Simulation summary

| Formula | Symmetry | Case | Functional | Result | experimental value |
|---|---|---|---|---|---|
| Ca2Cl5Rb | Immm | P = 6 GPa | DFT-LDA | volume 21.9 Å³ per atom | - |
| Ga2AlAsS3 | Cm | - | SevenNet-0 (machine-learned potential) | volume 23.1 Å³ per atom | - |
| AlN | F-43m | (001) plane strained biaxially by -1.5% | DFT-LDA | calculated band gap 3.11 eV | unstrained AlN (zincblende, F-43m): band gap 5.4 eV (indirect) |
| Ag4CuRuSc4 | Cmmm | - | PET-OMat-S (machine-learned potential) | elastic Debye temperature 278.2 K | - |